crystal & symmetry & theory & result \\
\hline
ordered Sn$_{0.5}$Ge$_{1.5}$C & P3m1 & HSE06 & lowest ω$_{opt}$(Γ) (< 0 if imaginary) 69.33 1/cm \\
TlAgRb$_{2}$I$_{4}$ & P2/m & LDA & effective mass of electrons 0.34 m0 \\